We ran r²SCAN on Ru-site Si at the commensurate RuAl(110)/TiN(111) heterointerface, Ti-terminated on the TiN side (1.64 nm² of interface per solute atom, surface cell ratio 13:21, relative rotation 11.3°, residual TiN strain 1.7% / -1.2%) (remark: not checked against measurements; an idealized interface, with no sites tried inside the TiN; the conductor would break within itself first) and found that its E_seg^surf for solute left on TiN after separation (reference: substitutional site in bulk RuAl, negative if bound) is -0.41 eV.